Simulation summary

compound, symmetry, case, theory, result
ZnCd4Te5, "R3m, No. 160", "Mn atom occupying a Zn lattice site, in the growth that favours it most", r2SCAN+rVV10 with HSE06 band edges, formation energy with Fermi level in mid gap -0.06 eV
orthorhombic CeBaO3, "Pnma, No. 62", -, r2SCAN meta-GGA, hole polaron mass 4.7 m_e
InVCo2, "P4/mmm, No. 123", -, r2SCAN + SOC, magnetic anisotropy constant -0.22 MJ/m³; magnetic anisotropy energy -0.037 meV per magnetic atom
IrMn3Nb2, "C2, No. 5", -, r2SCAN meta-GGA, volume 15.0 Å³/atom